Computed values

Formula  Space group  measured  Theory  Result
RbMnCr2O8  P-1  -  hybrid DFT (HSE06)  calculated least direct gap 2.69 eV
NaLiNbBr6  P-31c  -  hybrid DFT (HSE06)  calculated least direct gap 1.28 eV
MnV2O4  P21/c  -  hybrid DFT (HSE06)  calculated least direct gap 2.71 eV
Cu5O2(SeO3)2Cl2  P21/c  -  hybrid DFT (HSE06)  calculated least direct gap 2.98 eV
LuSe2Br2  P-1  -  r2SCAN+rVV10  calculated least direct gap 1.51 eV
Na2Pb3Cl8  C2/m  -  hybrid DFT (HSE06)  calculated least direct gap 4.38 eV; calculated band gap with spin-orbit coupling 3.87 eV; calculated least direct gap with spin-orbit coupling 3.87 eV
CaCu2F6  I4/mmm  -  hybrid DFT (HSE06)  calculated least direct gap 4.05 eV
Na4BaHg3F12  Im-3  -  hybrid DFT (HSE06)  calculated least direct gap 4.07 eV; calculated band gap with spin-orbit coupling 3.96 eV; calculated least direct gap with spin-orbit coupling 3.98 eV
Ca3Zn2P4  C2/m  -  hybrid DFT (HSE06)  calculated least direct gap 0.15 eV; calculated band gap with spin-orbit coupling 0.10 eV; calculated least direct gap with spin-orbit coupling 0.15 eV
Rb3(B12H12)At  R-3m  -  hybrid DFT (HSE06)  calculated least direct gap 5.25 eV; calculated band gap with spin-orbit coupling 4.51 eV; calculated least direct gap with spin-orbit coupling 4.51 eV
C4H32Ca3O26P2  P-1  -  r2SCAN+rVV10  calculated least direct gap 5.53 eV
C12H8N6O2S  C2/c  -  hybrid DFT (HSE06)  calculated least direct gap 3.89 eV; calculated band gap with spin-orbit coupling 3.87 eV
HgS  Fddd  HgS (P3121): band gap = 2.0 eV (red form); HgS (cinnabar (alpha), P3121): band gap = 2.1 eV (direct)  hybrid DFT (HSE06)  calculated least direct gap 1.25 eV; calculated band gap with spin-orbit coupling 1.25 eV; calculated least direct gap with spin-orbit coupling 1.25 eV
RbKAu2F8  I-4  -  hybrid DFT (HSE06)  calculated least direct gap 4.72 eV; calculated band gap with spin-orbit coupling 4.41 eV; calculated least direct gap with spin-orbit coupling 4.48 eV
marcasite-type FeP2  -  -  GW (G0W0@r2SCAN)  calculated least direct gap 0.93 eV; quasiparticle weight at valence top 0.67; quasiparticle weight at conduction bottom 0.70
NaLiGe2F6  C2/c  -  DFT (r2SCAN)  calculated least direct gap 4.36 eV
Tl2TiBr2Cl4  C2/m  -  hybrid DFT (HSE06)  calculated least direct gap 2.84 eV; calculated band gap with spin-orbit coupling 2.57 eV; calculated least direct gap with spin-orbit coupling 2.81 eV
SrLuCuSeS2  Cmcm  -  DFT (r2SCAN)  calculated least direct gap 1.59 eV
LaCuS2  Pnma  -  hybrid DFT (HSE06)  calculated least direct gap 2.68 eV; calculated band gap with spin-orbit coupling 2.63 eV
CsRhTe2  R-3m  -  hybrid DFT (HSE06)  calculated least direct gap 1.21 eV; calculated band gap with spin-orbit coupling 0.85 eV; calculated least direct gap with spin-orbit coupling 1.12 eV
AlCl3  C2/m  -  hybrid DFT (HSE06)  calculated least direct gap 6.67 eV; calculated band gap with spin-orbit coupling 6.57 eV
TlMnAlF6  P312  -  hybrid DFT (HSE06)  calculated least direct gap 5.64 eV; calculated band gap with spin-orbit coupling 5.25 eV
Ca(HF2)F  Cmce  -  hybrid DFT (HSE06)  calculated least direct gap 9.89 eV; calculated band gap with spin-orbit coupling 9.89 eV
Ta2Ru3Ge2  R3m  -  hybrid DFT (HSE06)  calculated least direct gap 1.78 eV; calculated band gap with spin-orbit coupling 0.87 eV; calculated least direct gap with spin-orbit coupling 1.69 eV
LaSiBO5 stillwellite  P31  -  hybrid DFT (HSE06)  calculated least direct gap 7.18 eV; calculated band gap with spin-orbit coupling 7.13 eV
C11H10AgN3O3  P2/c  -  hybrid DFT (HSE06)  calculated least direct gap 4.01 eV; calculated band gap with spin-orbit coupling 3.95 eV
KLiPaSe3  Cmcm  -  r2SCAN+rVV10  calculated least direct gap 0.87 eV; calculated band gap with spin-orbit coupling 0.71 eV
SnCl4·2H2O  Pbcn  -  hybrid DFT (HSE06)  calculated least direct gap 4.28 eV; calculated band gap with spin-orbit coupling 4.28 eV; calculated least direct gap with spin-orbit coupling 4.28 eV
TiO2  Pnma  TiO2 (anatase, I41/amd): smallest direct gap = 3.5 eV; TiO2 (phase not stated): band gap = 3.2 eV  hybrid DFT (HSE06)  calculated least direct gap 4.45 eV; calculated band gap with spin-orbit coupling 4.41 eV
Rb2NpSi3O9  P63/m  -  DFT (r2SCAN)  calculated least direct gap 1.92 eV; calculated band gap with spin-orbit coupling 1.78 eV
Rb3TcF8  P63mc  -  hybrid DFT (HSE06)  calculated least direct gap 3.92 eV
Cs2Zn5(HPO4)6·4H2O  P-1  -  hybrid DFT (HSE06)  calculated least direct gap 6.47 eV; calculated band gap with spin-orbit coupling 6.40 eV